A neutral titanium vacancy defect (Vac_Ti) (site 2 of 3) in Ti3PtSi4 in Pm (32-atom cell, from the pure elements) was studied in SevenNet-l3i5 (machine-learned potential), where its defect formation energy equals 2.26 eV.
Within PET-OMAD-S (machine-learned potential), a neutral C vacancy (site 5 of 6) in SnSi7C6Ge2 in Pm (32-atom cell, from the pure elements) is found to have a defect formation energy of 2.39 eV.
Within PET-OMat-S (machine-learned potential), a neutral tin antisite on the silver site (Sn_Ag) in Li2AgSn in Fm-3m (32-atom cell, from the pure elements) is found to have a defect formation energy of 0.08 eV.
A neutral molybdenum antisite on the niobium site (Mo_Nb) in NbWMo in P3m1 (27-atom cell, from the pure elements) was studied in PBEsol, where its defect formation energy equals 0.12 eV.
Within r2SCAN, a neutral Si vacancy (site 3 of 9) in Si9C in R3m (40-atom cell, C-rich) is found to have a defect formation energy of 3.40 eV.
A neutral iron vacancy defect (Vac_Fe) in marcasite-type FeP2 (24-atom cell, P-rich) was studied in PET-OMat-S (machine-learned potential), where its defect formation energy equals 1.97 eV.
A neutral oxygen vacancy defect (Vac_O) (next to 1 Cd and 3 Mg) in MgCdZnO3 in P3m1 (24-atom cell, from the pure elements) was studied in MACE-MPA-0+D3(BJ) (machine-learned potential), where its defect formation energy equals 5.25 eV.
A neutral Cu interstitial in rock-salt MgSe in Fm-3m (54-atom cell, Se-rich) was studied in PET-OMat-S (machine-learned potential), where its defect formation energy equals 1.50 eV.
A neutral tellurium vacancy defect (Vac_Te) (next to 2 Bi and 1 Sb) in a sheet of Bi2Sb2SeTe5 (20-atom cell, from the pure elements) was studied in PBEsol, where its defect formation energy equals 1.18 eV.
Within SevenNet-0 (machine-learned potential), a neutral Ga vacancy (next to 1 As and 3 P) in CuPt-ordered Ga2PAs in R3m (28-atom cell, from the pure elements) is found to have a defect formation energy of 2.70 eV.
Within PBE+D3(BJ), a neutral sulfur antisite on the selenium site (S_Se) (site 1 of 3) in Mo2SSe3 in P3m1 (24-atom cell, from the pure elements) is found to have a defect formation energy of -0.48 eV.
Within SCAN, a neutral Hf vacancy in Sr2HfTiO6 in I4/m (40-atom cell, from the pure elements) (remark: doubtful: it includes the strain energy of another functional's geometry) is found to have a defect formation energy of 17.41 eV.